Computed values

cluster of 5 Sn atoms on adsorbate-free Si(100) in the p(2×2) buckled-dimer reconstruction, lowest form found, unreacted with the surface by rev-vdW-DF2 (remark: the same calculation in r2SCAN+rVV10 missed its lab check; the program warned about an electronic state; the flat form isn't level) => average energy per atom needed to remove all atoms of the cluster from the surface to vacuum as free atoms 3.71 eV